Computed values

## free-standing (011) slab of nonpolar orthorhombic (Pbcn) ZrO₂ with 5 cation layers, indices defined for lattice constants 5.0, 5.6, 5.2 Å, nothing adsorbed
r2SCAN+rVV10 results
remark: not checked against measurements; the Pbcn crystal isn't quite a minimum; it may have no barrier to the lower form; only metastable
surface stress along the cell's 5.03 Å edge (positive if tensile): 0.66 N/m
surface stress perpendicular to the cell's 5.03 Å edge (positive if tensile): -0.72 N/m
magnitude of the shear surface stress along the cell's 5.03 Å edge: 0.01 N/m